## NiCa2O4 (space group I4/mmm), spins alternating (101) planes
PBEsol results
magnetic moment: 0.00 μB/atom

## PtFeGe2O6 (space group Cmmm)
PBE+U results
magnetic moment: 0.00 μB/atom